We ran PBEsol on the (100) surface of CuAuSn (I4/mmm) (8.1 Å film) and found that its vacuum work function is 4.4 eV.
We ran WC on the monoclinic Fe<sub>4</sub>Co (100) surface (C2/m, no. 12) (10.5 Å slab) (remark: doubtful: it includes the strain energy of another functional's geometry) and found that its surface energy per unit area is 3.6 J m⁻².